Calculated properties

formula & space group & method & result \\
\hline
rhombohedral La$_{4}$AgGa$_{2}$ & R-3m & r²SCAN & electrons per atom (filled shells, La 5d) 2.1; band centre from the Fermi level (filled shells, La 5d) -1.46 eV; electrons per atom (filled shells, La 4f) 0.1; band centre from the Fermi level (filled shells, La 4f) -0.93 eV; electrons per atom (filled shells, Ag 4d) 9.7; band centre from the Fermi level (filled shells, Ag 4d) -4.93 eV \\
Eu2Si2O7 & Pnma & r²SCAN & electrons per atom (filled shells, O 2p) 5.0; band centre from the valence band top (filled shells, O 2p) -2.74 eV \\